non-crystalline Ga-Zn oxide of metal composition Ga:Zn = 1:1, O atom (bonded to 1 Ga and 2 Zn; 2.68 Å from the defect) at interstitial H (charge -1; as H on metal; nearest metals Zn at 1.7 Å, Ga at 1.8 Å, Zn at 3.1 Å, Zn at 3.2 Å and Ga at 3.2 Å) by HSE06 on r2SCAN geometries (remark: such values missed their lab check; a learned potential made the glass; usually not the lowest form at this charge) -> quadrupole coupling C_Q of ¹⁷O 4.48 MHz
amorphous mixed oxide of indium, gallium and zinc in the atomic proportions 1:3:2, O atom (bonded to 1 In, 2 Ga and 1 Zn; to 1 In, 1 Ga and 1 Zn without the defect; 3.70 Å from the defect) at an O vacancy holding one H (charge -1; as H on metal; the missing O was bonded to 2 Ga and 2 Zn; nearest metals Ga at 1.8 Å, Zn at 2.2 Å, Ga at 2.4 Å, Zn at 3.3 Å and Ga at 3.6 Å) by r2SCAN meta-GGA (remark: such values missed their lab check; a learned potential made the glass; metals trap two of the electrons, and in HSE06 such forms are almost never as stable as charge +1) -> quadrupole coupling C_Q of ¹⁷O 3.16 MHz, field-gradient asymmetry η 0.76
non-crystalline In-Zn oxide of metal composition In:Zn = 1:2, O atom (bonded to 1 In and 3 Zn; 3.26 Å from the defect) at an O vacancy (charge +2; the missing O was bonded to 2 In and 2 Zn; nearest metals In at 2.4 Å, In at 2.4 Å, Zn at 2.5 Å, Zn at 2.5 Å and Zn at 2.8 Å) by LAK on r2SCAN geometries (remark: such values missed their lab check; a learned potential made the glass; includes a lasting rearrangement of the glass) -> quadrupole coupling C_Q of ¹⁷O 2.75 MHz
non-crystalline In-Zn oxide of metal composition In:Zn = 5:1, O atom (bonded to 3 In; 3.71 Å from the defect) at an O vacancy holding one H (charge -1; as H on metal; the missing O was bonded to 3 In; nearest metals In at 1.7 Å, In at 1.9 Å, In at 2.3 Å, Zn at 3.0 Å and In at 3.8 Å) by HSE06 on r2SCAN geometries (remark: such values missed their lab check; a learned potential made the glass; it may ionize in a larger cell; metals trap two of the electrons, and in HSE06 such forms are almost never as stable as charge +1) -> quadrupole coupling C_Q of ¹⁷O 5.34 MHz
amorphous mixed oxide of indium, gallium and zinc in the atomic proportions 2:3:1, O atom (bonded to 1 In and 2 Ga; 2.71 Å from the defect) at interstitial H (charge -1; as a hydroxyl; nearest metals Ga at 2.3 Å, In at 2.7 Å, In at 2.8 Å, In at 3.1 Å and Ga at 3.2 Å) by LAK on r2SCAN geometries (remark: such values missed their lab check; a learned potential made the glass; it may ionize in a larger cell; metals trap two of the electrons, and in HSE06 such forms are almost never as stable as charge +1) -> quadrupole coupling C_Q of ¹⁷O 5.64 MHz
amorphous mixed oxide of indium, gallium and zinc in the atomic proportions 1:4:1, O atom (bonded to 3 Ga at 1.86 to 2.07 Å), defect-free quenched configuration #4 by r2SCAN with semicore states (remark: such values missed their lab check; a learned potential made the glass) -> quadrupole coupling C_Q of ¹⁷O 5.70 MHz
amorphous mixed oxide of indium, gallium and zinc in the atomic proportions 5:1:3, O atom (bonded to 4 In; 3.31 Å from the defect) at an O vacancy with one H 3.8 Å away (charge -1; as H on metal; the missing O was bonded to 1 Ga and 2 Zn; the metals nearest to the vacant site are In at 1.6 Å, In at 1.8 Å, Zn at 1.9 Å, Zn at 3.5 Å and In at 3.6 Å) by LAK on r2SCAN geometries (remark: such values missed their lab check; a learned potential made the glass; it may ionize in a larger cell; metals trap two of the electrons, and in HSE06 such forms are almost never as stable as charge +1) -> quadrupole coupling C_Q of ¹⁷O 2.59 MHz
amorphous InGaZnO₄ with a low mass density of 5.53 g cm⁻³, O atom (bonded to 2 In and 1 Ga; 3.78 Å from the defect) at an O vacancy with one H 2.5 Å away (charge -1; as H on metal; the missing O was bonded to 4 In; the metals nearest to the vacant site are In at 1.9 Å, In at 2.0 Å, In at 2.5 Å, In at 2.7 Å and Ga at 3.6 Å) by HSE06 on r2SCAN geometries (remark: such values missed their lab check; a learned potential made the glass; metals trap two of the electrons, and in HSE06 such forms are almost never as stable as charge +1; includes a lasting rearrangement of the glass) -> quadrupole coupling C_Q of ¹⁷O 5.38 MHz
non-crystalline In-Zn oxide of metal composition In:Zn = 2:1, O atom (bonded to 3 In and 1 Zn; 3.20 Å from the defect) at an O vacancy with one H 4.4 Å away (charge -1; as H on metal; the missing O was bonded to 2 In and 2 Zn; the metals nearest to the vacant site are In at 1.8 Å, In at 2.0 Å, Zn at 2.2 Å, Zn at 3.2 Å and In at 3.5 Å) by LAK on r2SCAN geometries (remark: such values missed their lab check; a learned potential made the glass; the structure isn't a minimum in HSE06; it may ionize in a larger cell; metals trap two of the electrons, and in HSE06 such forms are almost never as stable as charge +1) -> quadrupole coupling C_Q of ¹⁷O 2.65 MHz
amorphous mixed oxide of indium, gallium and zinc in the atomic proportions 1:3:6, O atom (bonded to 4 Zn; 3.91 Å from the defect) at interstitial H (charge -1; as H on metal; nearest metals Zn at 1.7 Å, Ga at 1.7 Å, Zn at 2.5 Å, Zn at 2.9 Å and Zn at 3.1 Å) by r2SCAN meta-GGA (remark: such values missed their lab check; a learned potential made the glass; usually not the lowest form at this charge) -> quadrupole coupling C_Q of ¹⁷O 2.40 MHz, field-gradient asymmetry η 0.65
non-crystalline In-Ga oxide of metal composition In:Ga = 2:1, O atom (bonded to 1 In and 3 Ga; to 1 In and 2 Ga without the defect; 3.31 Å from the defect) at an O vacancy (charge +2; the missing O was bonded to 2 In and 1 Ga; nearest metals Ga at 2.6 Å, In at 2.6 Å, In at 2.8 Å, In at 3.2 Å and In at 3.4 Å) by HSE06 on r2SCAN geometries (remark: such values missed their lab check; a learned potential made the glass; includes a lasting rearrangement of the glass) -> quadrupole coupling C_Q of ¹⁷O -3.12 MHz
non-crystalline In-Ga oxide of metal composition In:Ga = 1:5, O atom (bonded to 3 In and 1 Ga; 3.36 Å from the defect) at an O vacancy (charge 0; the missing O was bonded to 1 In and 2 Ga; nearest metals In at 1.8 Å, Ga at 1.8 Å, Ga at 3.0 Å, Ga at 3.1 Å and Ga at 3.5 Å) by HSE06 on r2SCAN geometries (remark: such values missed their lab check; a learned potential made the glass; the sign means little, as η is near 1) -> quadrupole coupling C_Q of ¹⁷O 2.28 MHz